Computed values

[PBEsol ΔSCF on r²SCAN+rVV10 geometries] clean (0001) face of Al2O3 in the alpha phase, surface Al atom (bonded to 3 O, and to N of the adsorbate; 0.3 Å above the adsorbate-free surface's top heavy atom) beside intact adsorbed pyridine, 0.73 nm⁻² coverage: core-level Al 2p3/2 binding-energy shift (relative to the substrate's own line) = -0.39 eV
[RPBE ΔSCF on r²SCAN+rVV10 geometries] clean (110) surface of RuAl, surface Al atom (bonded to 6 Ru and 3 Al, and to Sn of the adsorbate; 0.1 Å below the adsorbate-free surface's top heavy atom; one of 2 alike) beside intact adsorbed Sn(NMe2)4, 1.00 nm⁻² coverage (remark: its lab check passed, but had no case like this; partly dissociated, with a bond stretched by over 18%; at best metastable, as a reacted form is lower): core-level Al 2p3/2 binding-energy shift (relative to the substrate's own line) = 0.12 eV
[PBEsol ΔSCF on r²SCAN+rVV10 geometries] bare NiAl(110), surface Al atom (bonded to 6 Ni and 4 Al, and to Br of the adsorbate; level with the adsorbate-free surface's top heavy atom) beside reacted HBr (split into Br (on Al and Ni) and H (on Ni)), coverage 1.08 per nm² (remark: its lab check passed, but had no case like this; other products may be lower): core-level Al 2p3/2 binding-energy shift (relative to the substrate's own line) = 0.40 eV